Q: What does r2SCAN with semicore states give for an O atom (bonded to 2 In, 1 Ga and 1 Zn at 1.87 to 2.24 Å) in amorphous indium gallium zinc oxide with an atomic ratio of In:Ga:Zn = 2:1:1 (defect-free, quenched sample 7) (remark: such values missed their lab check; a learned potential made the glass)?
A: The oxygen-17 quadrupolar coupling C_Q is -2.69 MHz.

Task: estimate the r2SCAN meta-GGA result for an O atom (bonded to 1 In, 1 Ga and 1 Zn; to 2 In, 1 Ga and 1 Zn without the defect; 3.40 Å from the defect) at an O vacancy (charge +2; the missing O was bonded to 3 In; nearest metals In at 2.4 Å, In at 2.6 Å, In at 2.9 Å, Zn at 3.1 Å and In at 4.0 Å) in amorphous InGaZnO4 of low density (4.75 g/cm³) (remark: such values missed their lab check; a learned potential made the glass).
Answer: oxygen-17 quadrupolar coupling C_Q -3.57 MHz and electric field gradient asymmetry parameter 0.81

Q: What does LAK on r2SCAN geometries give for an O atom (bonded to 3 In and 1 Zn; 3.09 Å from the defect) at interstitial H (charge -1; as H on metal; nearest metals Zn at 1.6 Å, Zn at 1.7 Å, Ga at 3.1 Å, In at 3.3 Å and In at 3.3 Å) in amorphous indium gallium zinc oxide with an atomic ratio of In:Ga:Zn = 3:1:2 (remark: such values missed their lab check; a learned potential made the glass; usually not the lowest form at this charge)?
A: The oxygen-17 quadrupolar coupling C_Q is -1.28 MHz.

Q: What does r2SCAN meta-GGA give for an O atom (bonded to 3 In and 1 Zn; 3.25 Å from the defect) at an O vacancy holding two H (charge +2; as one H on metal and a hydroxyl; the missing O was bonded to 3 In and 1 Ga; nearest metals Ga at 1.7 Å, In at 2.3 Å, In at 2.6 Å, In at 2.9 Å and In at 3.3 Å) in amorphous indium gallium zinc oxide with an atomic ratio of In:Ga:Zn = 3:1:1 (remark: such values missed their lab check; a learned potential made the glass)?
A: The oxygen-17 quadrupolar coupling C_Q is -2.93 MHz and the electric field gradient asymmetry parameter is 0.81.

Q: What does r2SCAN meta-GGA give for an O atom (bonded to 1 In and 2 Ga; to 2 In and 2 Ga without the defect; 1.44 Å from the defect) at interstitial H (charge +1; as a hydroxyl; nearest metals Ga at 2.5 Å, Ga at 2.5 Å, In at 2.6 Å, Ga at 2.7 Å and In at 3.1 Å) in amorphous indium gallium zinc oxide with an atomic ratio of In:Ga:Zn = 2:2:1 (remark: such values missed their lab check; a learned potential made the glass)?
A: The oxygen-17 quadrupolar coupling C_Q is 2.16 MHz and the electric field gradient asymmetry parameter is 0.20.

Task: estimate the HSE06 on r2SCAN geometries result for an O atom (bonded to 2 In and 2 Zn at 2.05 to 2.15 Å) in amorphous indium gallium zinc oxide with an atomic ratio of In:Ga:Zn = 4:1:1 (defect-free, quenched sample 2) (remark: such values missed their lab check; a learned potential made the glass).
Answer: oxygen-17 quadrupolar coupling C_Q -1.42 MHz

Task: estimate the r2SCAN meta-GGA result for an O atom (bonded to 1 In and 3 Zn at 1.94 to 2.13 Å) in amorphous indium gallium zinc oxide with an atomic ratio of In:Ga:Zn = 1:1:4 (defect-free, quenched sample 1) (remark: such values missed their lab check; a learned potential made the glass).
Answer: oxygen-17 quadrupolar coupling C_Q 3.72 MHz and electric field gradient asymmetry parameter 0.35